DFT results

HfO2, oxygen recoil atom, monoclinic baddeleyite lattice (a < b < c, β = 99°), single 27.1 eV recoil of an atom with 3-fold Hf coordination, simulation box of 192 atoms at 0 K, initial velocity roughly 3° from [100] and 34° from the vector to a bonded neighbor, along a line passing 1.1 Å from the O atom 2.8 Å in front by PBEsol on r2SCAN geometries (remark: not checked against measurements) => stored energy of the relaxed damage 4.72 eV
InGaZnO4, recoiling O atom, layered, Ga/Zn-ordered structure, axes b < a < c, bonded to 3 In and 1 Zn, 182-atom cell at 0 K, kicked about 3° off [100], 60° from pointing at a bonded neighbour, on a line that passes 0.9 Å from the In atom 3.9 Å ahead by r2SCAN molecular dynamics (remark: not checked against measurements; may depend on the k-points and the cell's size) => total formation energy of the relaxed defects left by a recoil of 14.3 eV 6.14 eV
Si2N2O, nitrogen recoil atom, 200-atom sinoite supercell with a > b > c at 0 K, struck atom 3-fold coordinated by Si, momentum along [-0.82 0.89 1], at 38° to the direction of a bonded atom, initial line of flight passing 1.0 Å from the O atom 2.5 Å ahead by r2SCAN molecular dynamics (remark: not checked against measurements) => total formation energy of the relaxed defects left by a recoil of 20.6 eV 10.49 eV
AlF3, aluminum recoil atom, α-AlF3, CN = 6 (F), 176 atoms, 0 K, knock-on along the Miller–Bravais direction [-0.73 1 -0.27 0.68], 43° from the closest bond, miss distance 0.8 Å to the F atom 3.6 Å in front by r2SCAN molecular dynamics (remark: not checked against measurements) => total formation energy of the relaxed defects left by a recoil of 29.7 eV 6.52 eV